Computed values

| Crystal | Space group | Functional | net magnetization [μB per atom] |
|---|---|---|---|
| tetragonal GdCuHg₂Cd₁₂S₁₆ | I4̄2m | r2SCANh | 0.22 |
| trigonal ordered TaGe₁.₅Si₀.₅ | P3₁12 | r²SCAN | 0.00 |